Computed values

Pb1 Ti3 (P63/mmc, #194) by PBEsol → atomic volume 17.9 Å3/atom
Ag3 Ca1 Ga2 (Cmmm, #65), -1% biaxial strain parallel to (001) by r2SCAN-L → theoretical energy gap 0.00 eV